compound  symmetry  case  theory  surface formation energy [J m⁻²]
Nb<sub>3</sub>Mo<sub>2</sub>Ge<sub>3</sub>C(0001) slab  P6<sub>3</sub>/mcm, No. 193  -  r2SCAN meta-GGA  1.99
Ag<sub>3</sub>TaTe<sub>4</sub>(110) slab  P-43m, No. 215  -  r²SCAN+rVV10  0.51
Cd<sub>2</sub>InO<sub>2</sub>(BO<sub>3</sub>)  Pbam, No. 55  (111)-oriented surface  r2SCAN meta-GGA  1.00
MnFe<sub>5</sub>Al<sub>2</sub>(212) slab  P-4m2, No. 115  -  r2SCAN meta-GGA  1.96
Ta<sub>2</sub>CAs<sub>2</sub>(0001) slab  P-3m1, No. 164  -  r2SCAN meta-GGA  0.06
pyrochlore Pb<sub>2</sub>Ta<sub>2</sub>O<sub>7</sub>(311) slab  -  -  r²SCAN+rVV10  0.91
Cs3WAsSe3  Pnma  (010) surface  r2SCAN meta-GGA  0.19
LaNiSi<sub>2</sub>(001) slab  Cmcm, No. 63  NM calculation  DFT-LDA  1.58
Ag<sub>2</sub>Hg<sub>2</sub>InV<sub>3</sub>O<sub>12</sub>(11-1) slab  Cc, No. 9  -  r2SCAN meta-GGA  0.55